r²SCAN gives a V_O–F complex near the m-HfO$_{2}$(001)/a-SiO$_{2}$ interface (2.0 Å into the amorphous SiO2 from interface 1) (remark: one site in one model; not checked against measurements) a passivation reaction energy (negative if exothermic) exchanging atoms with F2 molecules (Fermi level at mid-gap of monoclinic HfO2) of -5.07 eV and a passivation reaction energy (negative if exothermic) from HF, releasing 1/2 H2 (Fermi level at mid-gap of monoclinic HfO2) of -2.25 eV.
RPBE ΔSCF on r²SCAN+rVV10 geometries gives a C atom (in C11H10Co2O5; bonded to O and Co; C-O 1.14 Å, C-Co 1.75 Å) of the adsorbed product of the step CCTBA → CO* + C11H10Co2O5* (CCTBA dissociates at its Co-C bond) on bare Pt(111) (coverage 0.94 per nm²) (remark: not checked against measurements; the program warned about the relaxation's electronic state; the product may have lower forms) a core-level C 1s binding-energy shift (relative to C bonded to O and Co in gaseous CCTBA, a mean over 6 such atoms, after adding the adsorbate-free surface's work function) of -1.77 eV.
rev-vdW-DF2 predicts that Si$_{2}$H$_{6}$ adsorbed on the Rh(111) surface precovered with 11.9 × 10^14 F atoms/cm² (1.01 nm² cell) (remark: this method missed its lab check on clean surfaces; an adsorbed state may be short-lived; it may split as it lands) has a chemisorption or physisorption energy (negative if bound) of -1.01 eV.
HSE06 (partly with r²SCAN force constants) + T-matrix predicts that Br$_\text{C}$ in zincblende silicon carbide (charge +1) (remark: not checked against measurements; the defect's scattering is probably a little low; a charged defect's resonance can depend on the cell's size; from a small supercell, whose images affect the defect strongly) has a lowest-lying phonon scattering resonance frequency, phase-shift derived, sharp or broad of 4.5 THz.
r²SCAN+rVV10 gives the band of the Si-O stretch of OH bonded to Si (mixed with the motion of the slab's own bonds; the higher in wavenumber of 2 such; one mode per cell) at the reacting site before the step O-MoCl4* + H2O → O-MoCl3(OH)* + HCl (earlier: MoCl5 binds at O-H and loses Cl as HCl) on α-cristobalite SiO2(101) with 4.9 single silanols per nm² (1.6 nm² cell) a d$_{avg}$ of the bonds involved in the stretching mode of 1.622 angstrom, a Cartesian force constant of the bonded pair projected onto the bond axis of 27.1 eV/Å² and a relative contribution of the named vibration to the band of 56 %.
HSE06-D3(BJ)//r²SCAN+rVV10 with a ωB97M-V cluster correction gives the reaction N-H* + SiH3Cl → N-SiH3* + HCl (first ligand exchange) on β-Si$_{3}$N$_{4}$(0001) functionalized with 6.0 NH$_{2}$ and 6.0 NH per square nanometer (1.50 nm² cell) (remark: r2SCAN+rVV10 missed its lab check on barriers) an E$_{a}$ as the largest rise from a minimum to a saddle point of 0.64 eV, a relative energy of the TS (separated reactants = 0) of 0.09 eV, an E$_{a}$,rev from an intermediate of 0.41 eV and an overall kinetic barrier (largest E$_{later}$ − E$_{earlier}$ over all pairs of states, counting desorption) of 0.66 eV.
r²SCAN+rVV10 gives the reaction Si-H + CH3OH → Si-OCH3 + H2 of one molecule with one Si-H bond in hydrogenated amorphous silicon carbide (SiC:H) with 42% H (modelled as Si40C44H60) (mean over 3 typical bonds) (remark: barely checked against measurements; the glass is a bond-switching model; probably about 0.2 eV too low, to judge by coupled cluster on molecules) a transition-state energy relative to the gas-phase molecule and pristine glass of 2.49 eV and a transition-state energy above the molecule's lowest state beside the bond of 2.30 eV.
optB88-vdW//rev-vdW-DF2 gives the reaction Si2H6* → SiH3SiH2* + H* on Si-terminated IrSi(011) (axes b < a < c) precovered with 2.5 CH2CHCH2 per nm² (1.57 nm² cell) (remark: the same calculation in rev-vdW-DF2 missed its lab check on clean surfaces' barriers; the saddle has no imaginary mode on a rigid slab; the saddle is mainly another motion than the bond's breaking; it binds differently on the clean surface) a transition-state destabilization relative to the clean surface, both energies referenced to the gas (positive = less stable) of -0.13 eV.
G0W0@ωB97X-D3(BJ)//ωB97X-D3(BJ) predicts that gaseous BCl2(NH3) (name: amminedichloroboron) (remark: not checked against measurements) has an ionization energy of occupied level 13, counted from the highest, degenerate levels grouped of 31.1 eV.
a collision-limit estimate on CCSD(T)//PBE0-D3(BJ) gives the gas-phase reaction InMe2(Me-amd) → InMe2 + Me-amd (Me-amd: N,N'-dimethylacetamidinato) (remark: not checked against measurements; the program warned about an electronic state) a log10 of the upper limit to the high-pressure-limit rate constant (s⁻¹) at 200 °C of -19.5, a log10 of the upper limit to the high-pressure-limit rate constant (s⁻¹) at 300 °C of -12.6 and a log10 of the upper limit to the high-pressure-limit rate constant (s⁻¹) at 400 °C of -7.7.
rev-vdW-DF2//r²SCAN+rVV10 predicts that the reaction H2O(g) → O(surface) + H2(g) on ZrN(100) + 1.2 O/nm² (adsorbed on the bare surface) (0.84 nm² cell) (remark: not checked against measurements; a rebuilt layer, which a real surface needn't reach) has a mean energy of reaction for building up this coverage from zero of -0.91 eV.
HSE06-D3(BJ)//r²SCAN+rVV10 gives the reaction PH3(g) → PH2* + H* (dissociative adsorption; PH2 goes to the Ga atom and H to the N atom) at two bonded surface atoms (bare Ga and bare N) on clean GaN(10-10) surface (1.32 nm² cell) (remark: not checked against measurements) an adsorption energy prior to reaction, negative for binding of -1.13 eV and a reaction energy with the separated reactants as the zero of energy, to the product of -2.54 eV.